Relaxed structures from a DFT study of NH3 adsorbed on Ru(0001) precovered with 5.9 Cl per nm²

They can include metastable forms and reference structures, such as a clean host or a free molecule. Learned potentials proposed many of the starting structures, and made any amorphous part.

A slab (Cl6H3NRu64), relaxed in rev-vdW-DF2 with the first 32 atoms held:
74
Lattice="10.8425 0 0 -5.4212 9.3898 0 0 0 22.5" pbc="T T F"
Ru 0 1.565 6
Ru 2.711 1.565 6
Ru 5.421 1.565 6
Ru 8.132 1.565 6
Ru -1.355 3.912 6
Ru 1.355 3.912 6
Ru 4.066 3.912 6
Ru 6.777 3.912 6
Ru -2.711 6.26 6
Ru 0 6.26 6
Ru 2.711 6.26 6
Ru 5.421 6.26 6
Ru -4.066 8.607 6
Ru -1.355 8.607 6
Ru 1.355 8.607 6
Ru 4.066 8.607 6
Ru 1.355 0.783 8.138
Ru 4.066 0.783 8.138
Ru 6.777 0.783 8.138
Ru 9.487 0.783 8.138
Ru 0 3.13 8.138
Ru 2.711 3.13 8.138
Ru 5.421 3.13 8.138
Ru 8.132 3.13 8.138
Ru -1.355 5.477 8.138
Ru 1.355 5.477 8.138
Ru 4.066 5.477 8.138
Ru 6.777 5.477 8.138
Ru -2.711 7.825 8.138
Ru 0 7.825 8.138
Ru 2.711 7.825 8.138
Ru 5.421 7.825 8.138
Ru -0.003 1.571 10.281
Ru 2.715 1.572 10.269
Ru 5.426 1.56 10.265
Ru 8.144 1.558 10.266
Ru -1.339 3.911 10.283
Ru 1.356 3.899 10.283
Ru 4.069 3.912 10.269
Ru 6.775 3.92 10.27
Ru -2.707 6.255 10.272
Ru -0.005 6.253 10.268
Ru 2.729 6.257 10.269
Ru 5.426 6.258 10.297
Ru -4.068 8.595 10.271
Ru -1.347 8.608 10.262
Ru 1.356 8.605 10.263
Ru 4.073 8.606 10.271
Ru 9.496 0.742 12.334
Ru 1.384 0.787 12.301
Ru 4.058 0.772 12.313
Ru 6.779 0.795 12.312
Ru 5.439 3.112 12.317
Ru 8.127 3.1 12.297
Ru 2.743 3.158 12.334
Ru 4.067 5.441 12.342
Ru -1.393 5.486 12.335
Ru 1.342 5.497 12.299
Ru 6.81 5.496 12.342
Ru -2.7 7.848 12.313
Ru 0.014 7.818 12.315
Ru 2.688 7.816 12.313
Ru 5.393 7.841 12.345
Ru 0.003 3.129 12.376
Cl 2.792 0.06 14.279
Cl 6.787 2.251 14.278
Cl 1.268 7.084 14.278
Cl 3.411 4.241 14.419
Cl -2.664 5.529 14.421
Cl 4.689 9.02 14.42
N 0 3.131 14.563
H -0.096 2.173 14.922
H 0.876 3.527 14.922
H -0.782 3.692 14.92

A slab (Cl6H3NRu64), relaxed in rev-vdW-DF2 with the first 32 atoms held:
74
Lattice="10.8425 0 0 -5.4212 9.3898 0 0 0 22.5" pbc="T T F"
Ru 0 1.565 6
Ru 2.711 1.565 6
Ru 5.421 1.565 6
Ru 8.132 1.565 6
Ru -1.355 3.912 6
Ru 1.355 3.912 6
Ru 4.066 3.912 6
Ru 6.777 3.912 6
Ru -2.711 6.26 6
Ru 0 6.26 6
Ru 2.711 6.26 6
Ru 5.421 6.26 6
Ru -4.066 8.607 6
Ru -1.355 8.607 6
Ru 1.355 8.607 6
Ru 4.066 8.607 6
Ru 1.355 0.783 8.138
Ru 4.066 0.783 8.138
Ru 6.777 0.783 8.138
Ru 9.487 0.783 8.138
Ru 0 3.13 8.138
Ru 2.711 3.13 8.138
Ru 5.421 3.13 8.138
Ru 8.132 3.13 8.138
Ru -1.355 5.477 8.138
Ru 1.355 5.477 8.138
Ru 4.066 5.477 8.138
Ru 6.777 5.477 8.138
Ru -2.711 7.825 8.138
Ru 0 7.825 8.138
Ru 2.711 7.825 8.138
Ru 5.421 7.825 8.138
Ru 0.012 1.571 10.283
Ru 2.707 1.558 10.269
Ru 5.425 1.558 10.262
Ru 8.136 1.573 10.269
Ru -1.346 3.899 10.283
Ru 1.349 3.912 10.281
Ru 4.076 3.92 10.271
Ru 6.783 3.911 10.272
Ru -2.718 6.257 10.27
Ru 0.013 6.253 10.266
Ru 2.715 6.255 10.271
Ru 5.426 6.258 10.297
Ru -4.064 8.605 10.269
Ru -1.348 8.605 10.265
Ru 1.357 8.608 10.263
Ru 4.078 8.594 10.269
Ru 1.348 0.74 12.334
Ru 4.071 0.795 12.313
Ru 6.79 0.773 12.315
Ru 9.464 0.784 12.299
Ru 2.721 3.103 12.301
Ru 5.407 3.109 12.313
Ru 8.106 3.158 12.335
Ru 6.777 5.44 12.342
Ru -1.333 5.497 12.296
Ru 1.395 5.49 12.334
Ru 4.038 5.494 12.344
Ru -2.686 7.819 12.317
Ru -0.009 7.816 12.312
Ru 2.708 7.849 12.313
Ru 5.453 7.842 12.342
Ru 0.002 3.129 12.376
Cl 8.053 0.052 14.278
Cl 4.056 2.248 14.279
Cl -1.265 7.078 14.277
Cl 7.432 4.238 14.42
Cl 2.666 5.514 14.42
Cl -4.678 9.016 14.419
N 0 3.137 14.563
H 0.091 2.181 14.927
H -0.877 3.538 14.917
H 0.783 3.698 14.917

A slab (Cl6H3NRu64), relaxed in rev-vdW-DF2 with the first 32 atoms held:
74
Lattice="10.8425 0 0 -5.4212 9.3898 0 0 0 22.5" pbc="T T F"
Ru 0 1.565 6
Ru 2.711 1.565 6
Ru 5.421 1.565 6
Ru 8.132 1.565 6
Ru -1.355 3.912 6
Ru 1.355 3.912 6
Ru 4.066 3.912 6
Ru 6.777 3.912 6
Ru -2.711 6.26 6
Ru 0 6.26 6
Ru 2.711 6.26 6
Ru 5.421 6.26 6
Ru -4.066 8.607 6
Ru -1.355 8.607 6
Ru 1.355 8.607 6
Ru 4.066 8.607 6
Ru 1.355 0.783 8.138
Ru 4.066 0.783 8.138
Ru 6.777 0.783 8.138
Ru 9.487 0.783 8.138
Ru 0 3.13 8.138
Ru 2.711 3.13 8.138
Ru 5.421 3.13 8.138
Ru 8.132 3.13 8.138
Ru -1.355 5.477 8.138
Ru 1.355 5.477 8.138
Ru 4.066 5.477 8.138
Ru 6.777 5.477 8.138
Ru -2.711 7.825 8.138
Ru 0 7.825 8.138
Ru 2.711 7.825 8.138
Ru 5.421 7.825 8.138
Ru 0.011 1.562 10.262
Ru 2.713 1.561 10.266
Ru 5.428 1.562 10.29
Ru 8.127 1.557 10.273
Ru -1.351 3.919 10.269
Ru 1.36 3.907 10.262
Ru 4.075 3.894 10.268
Ru 6.777 3.913 10.267
Ru -2.71 6.253 10.289
Ru -0.001 6.257 10.265
Ru 2.706 6.266 10.268
Ru 5.439 6.264 10.284
Ru -4.069 8.602 10.278
Ru -1.338 8.608 10.267
Ru 1.357 8.609 10.287
Ru 4.072 8.601 10.267
Ru 1.374 0.782 12.323
Ru 4.04 0.78 12.322
Ru 9.504 0.799 12.303
Ru -0.007 3.117 12.309
Ru 2.708 3.147 12.315
Ru 5.446 3.147 12.335
Ru 8.152 3.133 12.312
Ru 6.773 5.445 12.348
Ru -1.328 5.501 12.34
Ru 1.366 5.454 12.312
Ru 4.052 5.458 12.285
Ru -2.722 7.842 12.313
Ru -0.003 7.784 12.329
Ru 2.742 7.837 12.327
Ru 5.385 7.833 12.346
Ru 6.767 0.77 12.369
Cl 2.679 0.118 14.286
Cl -1.264 2.381 14.287
Cl 2.613 4.591 14.281
Cl 6.185 4.235 14.413
Cl -0.671 6.66 14.402
Cl 4.044 7.862 14.415
N 6.734 0.727 14.557
H 5.911 0.221 14.899
H 7.572 0.251 14.914
H 6.709 1.681 14.935
